Calculated properties

Q: What does PET-OMat-S (machine-learned potential) give for orthorhombic MoAg (space group Cmmm, #65) (ε_biax = -1.6% in the (100) plane)?
A: The volume per atom is 16.4 A^3/atom.

Task: estimate the DFT (PBE) result for rhombohedral ordered MgSn0.5Ge0.5O3 (space group R3, #146).
Answer: m_e* 0.32 m_0

Task: estimate the DFT (LDA) result for orthorhombic ordered Ge0.25Si0.75C (space group Pmm2, #25) (ε_biax = -3% in the (001) plane).
Answer: calculated band gap 0.00 eV

Q: What does rev-vdW-DF2 give for CdSnS2 (space group P4/nmm)?
A: The formation enthalpy is -0.36 eV atom⁻¹.